Simulation summary

Crystal & Symmetry & System & Theory & Remark & Result & lab value \\
\hline
WMg$_2$CaO$_6$ & P2$_1$/c & - & DFT (r2SCAN) & - & mixing enthalpy with respect to P21/c Ca$_3$WO$_6$ and P21/c Mg$_3$WO$_6$ 53.39 meV atom⁻¹ & - \\
Al$_2$PAs & R3m & - & PET-OMat-S (machine-learned potential) & without LO-TO splitting & maximum zone-center phonon frequency (no LO-TO splitting) 408 1/cm & - \\
GaInSeTe & P3m1 & - & PBE+D3 & doubtful: the gap is so narrow that the bands may be inverted & CBM effective mass 0.06 m_e & - \\
NiIrPt$_2$Si$_4$ & Pm & - & DFT (LDA) & - & electronic density of states near the Fermi level (within about 0.4 eV) 0.245 states/eV per atom & - \\
Mn$_2$P(10$\bar{1}$0) slab & P$\bar{6}$2m & film thickness 15.6 Å & DFT (PBEsol) & - & magnetic moment 1.2 μ_B/atom & - \\
LiNaH$_2$ & P4/mmm & - & PET-OMAD-S (machine-learned potential) & - & mixing enthalpy with respect to Fm$\bar{3}$m NaH and Fm$\bar{3}$m LiH 65.51 meV atom⁻¹ & - \\
dhcp Al(0001) slab & - & film thickness 7.0 Å & PW91 & - & surface energy 0.7 J/m^2 & Al (Fm-3m): mean surface energy = 0.98 J/m² (solid-vapor surface) \\
CoAl & R-3m & - & DFT (PBEsol) & - & unit-cell edge length a 2.684 Å; c 11.56 Å; ρ$_{calc}$ 5.933 g/cm3; nearest-neighbor distance averaged over all atoms 2.473 Å; shortest interatomic distance 2.473 Å & CoAl (B2, Pm-3m): density = 6.14 g/cm³ (from lattice parameters) \\
ReMo3Sb2S4 & Pm & - & MACE-MPA-0 (machine-learned potential) & - & bulk modulus B$_0$ 80 GPa & - \\
Ta$_2$AsP(010) slab & Imm2 & film thickness 5.1 Å & PET-MAD-S 1.6 (machine-learned potential) & - & surface energy 2.8 J/m^2 & - \\
Ag & - & (0001)-oriented slab, ≈14 Å thick, Ag → Cu substitution at the outermost Ag sites & WC & - & electronic density of states near the Fermi level (within about 0.2 eV) 0.321 states/eV per atom & - \\
Pd2Cu3 & R-3m & - & EAM (force field) & - & bulk modulus B$_0$ 152 GPa & - \\